Computed values

crystal, symmetry, system, functional, remark, result
monoclinic ZrO2, P21/c, "Sc on Zr's site next to a vacancy of O, charge 0, spin 1/2, on the O site with 3 Zr at a mean 2.09 Å, about C1 symmetry, nucleus: O with 3 Zr at 2.11 to 2.30 Å and 1 Sc at 2.22 Å, 4.44 Å from the atom with the most spin", DD-PBE0 on HSE06 geometries, -, Fermi contact hyperfine coupling a_iso of ¹⁷O -7.36 MHz; anisotropic part b of the ¹⁷O hyperfine interaction (A∥ = a_iso + 2b) -3.69 MHz; ¹⁷O nuclear quadrupole coupling e²Qq/h 0.93 MHz; atomic spin population (Voronoi partitioning) 0.053 electrons
orthorhombic HfO2, "Pca2_1, no. 29", "Zr–Zr complex (Zr_Hf–Zr_Hf), charge -1, spin 1/2, about C1 symmetry, nucleus: O with 1 Hf at 2.03 Å and 2 Zr at 2.08 to 2.12 Å, 2.12 Å from the atom with the most spin", r²SCAN on HSE06 geometries, the electron may be partly the host's own; in a test radical the isotropic part was over 25% off the all-electron value, Fermi contact hyperfine coupling a_iso of ¹⁷O 1.87 MHz; anisotropic part b of the ¹⁷O hyperfine interaction (A∥ = a_iso + 2b) -1.66 MHz
α-Al2O3, -, "Cr-on-Al substitution (Cr_Al), charge +1, spin 1, about C1 symmetry, nucleus: O with 1 Cr at 1.87 Å and 3 Al at 1.88 to 2.01 Å, 1.87 Å from the atom with the most spin", DD-PBE0 on HSE06 geometries, -, Fermi contact hyperfine coupling a_iso of ¹⁷O 2.47 MHz; anisotropic part b of the ¹⁷O hyperfine interaction (A∥ = a_iso + 2b) 2.53 MHz; ¹⁷O nuclear quadrupole coupling e²Qq/h -3.01 MHz; atomic spin population (Voronoi partitioning) 0.018 electrons